Computed values

DFT (PBEsol) run on Si2GeSn (P-4m2), +2% biaxial strain in the (001) plane finished: energy relative to the unstrained cell = 6.707 meV/atom, mean in-plane stress, positive in tension = 2.197 GPa
PET-OMat-S (machine-learned potential) run on HfTi₂NbN₄ (P2/m, monoclinic), under +1.5% shear between [100] and [010] finished: energy relative to the unstrained cell = 0.952 meV/atom, shear stress = 1.965 GPa
PET-MAD-S 1.6 (machine-learned potential) run on hexagonal LiO (P63/mmc), +1% uniaxial strain along [11-20] finished: energy relative to the unstrained cell = 0.423 meV/atom, uniaxial stress, positive in tension = 1.711 GPa
PBE+D3(BJ) run on ordered AlSe₀.₇₅S₀.₂₅ (P3m1, trigonal), +3% (0001) biaxial strain finished: energy relative to the unstrained cell = 14.58 meV/atom, mean in-plane stress, positive in tension = 3.185 GPa
DFT (PBEsol) run on wurtzite ZnSe (P63mc), -0.5% uniaxial strain along [0001] finished: energy relative to the unstrained cell = 0.257 meV/atom, uniaxial stress, positive in tension = -0.435 GPa
MACE-MPA-0 (machine-learned potential) run on YLaSiGeO₇ (P1, triclinic), +3.6% (010) biaxial strain finished: energy relative to the unstrained cell = 17.46 meV/atom, mean in-plane stress, positive in tension = 5.163 GPa
SevenNet-l3i5 (machine-learned potential) run on MnFe2Co8Ni (Cmm2), -3.6% biaxial strain in the (001) plane, other dimensions held finished: energy relative to the unstrained cell = 28.27 meV/atom, mean in-plane stress, positive in tension = -7.785 GPa
MEAM (force field) run on CoCu (P3m1, trigonal), -0.5% (0001) biaxial strain finished: energy relative to the unstrained cell = 0.562 meV/atom, mean in-plane stress, positive in tension = -1.583 GPa
PET-OMat-S+D3(BJ) (machine-learned potential) run on trigonal Te (P3221), -0.75% biaxial strain in the (0001) plane finished: energy relative to the unstrained cell = 0.078 meV/atom, mean in-plane stress, positive in tension = -0.054 GPa
PET-OMat-S (machine-learned potential) run on MoHf2C3 (P63mc), +4.5% uniaxial strain along [11-20] finished: energy relative to the unstrained cell = 6.809 meV/atom, uniaxial stress, positive in tension = 2.892 GPa
MACE-MPA-0 (machine-learned potential) run on FeNiB (Fmmm), -1% biaxial strain in the (100) plane finished: energy relative to the unstrained cell = 2.653 meV/atom, mean in-plane stress, positive in tension = -4.845 GPa
MACE-MPA-0 (machine-learned potential) run on CaZrTa₂O₈ (C2, monoclinic), -1% (100) biaxial strain finished: energy relative to the unstrained cell = 2.428 meV/atom, mean in-plane stress, positive in tension = -3.266 GPa
DFT (PBE) run on Ga₃Al₃As₅Sb (P3m1, trigonal), +1.5% (10-10) biaxial strain finished: energy relative to the unstrained cell = 4.032 meV/atom, mean in-plane stress, positive in tension = 1.796 GPa
DFT (PBE) run on MgTlH₃ (Pm-3m, cubic), +3% biaxial strain in (110), no Poisson relaxation finished: energy relative to the unstrained cell = 6.301 meV/atom, mean in-plane stress, positive in tension = 2.602 GPa
CHGNet 0.3.0 (machine-learned potential) run on RuCoNi (P2₁/m, monoclinic), +1.5% biaxial strain in (100), no Poisson relaxation finished: energy relative to the unstrained cell = 8.115 meV/atom, mean in-plane stress, positive in tension = 6.771 GPa
DFT (PBE) run on PbSnSeTe (R3m), -3.6% biaxial strain in the (0001) plane finished: energy relative to the unstrained cell = 17.13 meV/atom, mean in-plane stress, positive in tension = -2.468 GPa
EAM (force field) run on ordered W₀.₈₇₅Mo₀.₁₂₅ (P-4m2, tetragonal), ε_[110] = -2%, uniaxial finished: energy relative to the unstrained cell = 6.717 meV/atom, uniaxial stress, positive in tension = -6.436 GPa
PET-MAD-S 1.6 (machine-learned potential) run on Hf₂AuCuSi₄ (P-4m2, tetragonal), +0.8% (110) biaxial strain finished: energy relative to the unstrained cell = 1.560 meV/atom, mean in-plane stress, positive in tension = 1.971 GPa
PET-OMAD-S (machine-learned potential) run on Al3InP4 (P-43m), +1% uniaxial strain along [001] finished: energy relative to the unstrained cell = 0.483 meV/atom, uniaxial stress, positive in tension = 0.708 GPa
r2SCAN meta-GGA run on Ba₂SnPbO₆ (Fm-3m, cubic), +2% (001) biaxial strain finished: energy relative to the unstrained cell = 9.503 meV/atom, mean in-plane stress, positive in tension = 5.214 GPa
DFT (PBEsol) run on ordered Si₀.₅Ge₀.₅ (P3m1, trigonal), +0.8% (0001) biaxial strain finished: energy relative to the unstrained cell = 1.634 meV/atom, mean in-plane stress, positive in tension = 1.548 GPa
SevenNet-l3i5 (machine-learned potential) run on LiBO2 (P21/c), -1.5% uniaxial strain along [001] (remark: doubtful: it relaxed to a cell whose proportions differ from the given one's by over 8%) finished: energy relative to the unstrained cell = 0.293 meV/atom, uniaxial stress, positive in tension = -0.624 GPa
GFN1-xTB (tight binding) run on InGaAl₄P₆ (C222, orthorhombic), ε_[010] = -1.5%, uniaxial finished: energy relative to the unstrained cell = 0.943 meV/atom, uniaxial stress, positive in tension = -0.884 GPa
DFT-LDA run on HgZn₃S₃Te (Cm, monoclinic), ε_[001] = +1.5%, uniaxial (remark: doubtful: it includes the strain energy of another functional's geometry) finished: energy relative to the unstrained cell = 2.156 meV/atom